First-principles data

CoPt₂Al₄ (space group R3̄m), neutral Pt vacancy (VPt), 28-atom cell, from the pure elements | rVV10 (remark: doubtful: it includes the strain energy of another functional's geometry) | formation energy: 3.03 eV
Cs₃NbO₈ (space group I4̄2m), neutral Cs vacancy (VCs) (8-fold site), 24-atom cell, from the pure elements | SevenNet-l3i5 (machine-learned potential) | formation energy: 2.90 eV
In2Ga3AsSb4 (space group Imm2), neutral In-on-Sb antisite (site 3 of 4), 30-atom cell, from the pure elements | rev-vdW-DF2 (remark: doubtful: it includes the strain energy of another functional's geometry) | formation energy: 1.26 eV
Ga₃AlN₂P₂ (space group P1), neutral Al vacancy (VAl) (4-fold site), 32-atom cell, from the pure elements | PET-MAD-S 1.6 (machine-learned potential) | formation energy: 2.62 eV
SrSn₂Se₃ (space group P3̄m1), neutral Sn vacancy (VSn), 24-atom cell, from the pure elements | HSE06 (remark: doubtful: it includes the strain energy of another functional's geometry) | formation energy: 1.19 eV
Y8InSn5 (space group I-4), neutral Sn vacancy (site 2 of 2), 28-atom cell, from the pure elements | PET-OMAD-S (machine-learned potential) | formation energy: 2.66 eV
AgSbSe₃ (space group C2/m), neutral Sb vacancy (VSb), 30-atom cell, from the pure elements | r2SCAN+D3(BJ) (remark: doubtful: it includes the strain energy of another functional's geometry) | formation energy: 1.94 eV
W3Mo4 (space group I4/mmm), neutral W vacancy (next to 4 Mo and 4 W), 35-atom cell, W-rich | MACE-MPA-0 (machine-learned potential) | formation energy: 3.10 eV
CaAgAl₆ (space group P4/mmm), neutral Al vacancy (VAl) (5-fold site), 32-atom cell, from the pure elements | SevenNet-l3i5 (machine-learned potential) | formation energy: 0.76 eV
HgZn₂S₂Se (space group P3m1), neutral Se vacancy (VSe) (next to 1 Hg and 3 Zn), 36-atom cell, from the pure elements | PBEsol | formation energy: 2.33 eV
BaYCo₄P₄ (space group P4/mmm), neutral interstitial N atom (Nᵢ), 40-atom cell, from the pure elements | MACE-MPA-0 (machine-learned potential) | formation energy: -0.41 eV
RbVOBr₄ (space group C2), neutral O self-interstitial (Oᵢ), 28-atom cell, from the pure elements | rVV10 | formation energy: -0.51 eV
Ba₃As₂P (space group P6̄2m), neutral Ba vacancy (VBa) (site 1 of 2), 36-atom cell, from the pure elements | r2SCAN+D3(BJ) | formation energy: 4.33 eV
sodalite-type Cd₄Al₆O₁₂S, neutral O vacancy (VO), 46-atom cell, from the pure elements | PBEsol | formation energy: 5.30 eV
NiSi2 (space group Fm-3m), neutral Si vacancy, 24-atom cell, Si-rich | WC | formation energy: 1.15 eV
Rh₂PtSn (space group P4/mmm), neutral Sn vacancy (VSn), 32-atom cell, from the pure elements | MS-PBEl (remark: doubtful: it includes the strain energy of another functional's geometry) | formation energy: 4.11 eV
Mg₁₄YSn (space group P6̄m2), neutral Mg vacancy (VMg) (next to 12 Mg), 32-atom cell, from the pure elements | PBEsol | formation energy: 1.12 eV
Ge7S2Te5 (space group Cm), neutral Ge vacancy (site 1 of 7), 56-atom cell, from the pure elements | vdW-DF3-opt1 (remark: doubtful: it includes the strain energy of another functional's geometry) | formation energy: 0.77 eV
MnPd₁₄Ga (space group P4/mmm), neutral Pd vacancy (VPd) (site 4 of 5), 32-atom cell, from the pure elements | HSE06 (remark: doubtful: it includes the strain energy of another functional's geometry) | formation energy: 1.12 eV
In2GaAlP4 (space group P3m1), neutral Al interstitial, 32-atom cell, from the pure elements | LDA (remark: doubtful: it includes the strain energy of another functional's geometry) | formation energy: 1.94 eV
In3Ga5P5As3 (space group Pmm2), neutral P vacancy (site 1 of 5), 32-atom cell, from the pure elements | r2SCAN+D3(BJ) | formation energy: 3.05 eV
ScCoZn (space group P31m), neutral interstitial H atom (Hᵢ), 27-atom cell, from the pure elements | HSE06 (remark: doubtful: it includes the strain energy of another functional's geometry) | formation energy: -0.58 eV
InGa3P2As2 (space group Amm2), neutral P vacancy (next to 4 Ga), 32-atom cell, from the pure elements | r2SCAN+D3(BJ)-ATM | formation energy: 3.94 eV
Mg3Y2Co2 (space group Cmmm), neutral Y vacancy, 35-atom cell, from the pure elements | r2SCAN+rVV10 (remark: doubtful: it includes the strain energy of another functional's geometry) | formation energy: 1.81 eV